When Pb4Zr3TiO12 in Cm is calculated with r2SCAN (remark: signs depend on the cell's orientation), the bare electronic contribution to r11 is 0.89 pm/V, the bare electronic contribution to r42 is -0.71 pm/V, the bare electronic contribution to r23 is -0.69 pm/V, the bare electronic contribution to r33 is -0.08 pm/V, the bare electronic contribution to r62 is -0.09 pm/V and the bare electronic contribution to r53 is 0.35 pm/V.